compound & symmetry & system & functional & result \\
\hline
Ti$_4$InC$_2$P & P$\bar{6}$m2 & - & PET-OMat-S (machine-learned potential) & shear modulus (Hill average) 94.53 GPa; Young's modulus (Hill average) 231.3 GPa; elastic constant C11 258.8 GPa; elastic constant C12 74.02 GPa; elastic constant C13 81.67 GPa; elastic constant C33 264.2 GPa \\
Na$_2$CdSnS$_4$ & I$\bar{4}$ & +2.25% shear, axes [110] and [001] & PBEsol & calculated smallest direct gap 1.877 eV \\
CuAl & Pmma & on the lattice of AgAl & LDA & density of states within about 0.4 eV of the Fermi level 0.282 states/eV per atom; highest zone-centre vibration of the computed cell 192.6 cm⁻¹ \\
MgSc$_2$Ru & P4/mmm & - & LDA & lowest optical phonon at the zone centre (negative if imaginary) 137.0 cm⁻¹ \\
VRuIr6 & P4/mmm & - & MACE-MPA-0 (machine-learned potential) & volume 14 Å³ per atom \\
KGaSnSeS3 & P1 & - & AM05 & calculated band gap 2.1 eV \\
ZnAl$_2$HfO$_6$ & R3 & - & PBEsol & formation energy -2.8 eV per atom \\
RhAu2Zn4 & I4/mmm & - & r2SCAN & resistivity at 300 K 19 μΩ cm \\
Hf3ZrGa2C2 & P3m1 & - & MS-B86bl & density of states within about 0.2 eV of the Fermi level 0.298 states/eV per atom \\
NaSrSb & F$\bar{4}$3m & fixed NaSrAs cell & PBEsol & lowest optical phonon at the zone centre (negative if imaginary) 163.9 cm⁻¹ \\
BeHg3Te4 & P-43m & - & PBEsol & formation energy -0.2 eV per atom \\
RhPt$_2$Zn & Cmmm & -1.5% (001) biaxial strain & WC & density of states within about 0.2 eV of the Fermi level 0.789 states/eV per atom; mean Fermi velocity 4.940 10⁵ m/s \\
PbFe2I6 & C2/m & - & rVV10 & largest spin moment on one atom 3.448 μB \\
Co$_2$TaSi$_3$ & P$\bar{4}$m2 & - & MVS & density of states within about 0.2 eV of the Fermi level 0.395 states/eV per atom \\
AgH$_4$WNS$_4$ & I$\bar{4}$ & - & LDA & formation energy -0.5 eV per atom \\
Al$_8$N$_5$P$_3$ & P3m1 & fixed Ga$_8$N$_5$P$_3$ cell & PBEsol & calculated band gap 0.0 eV \\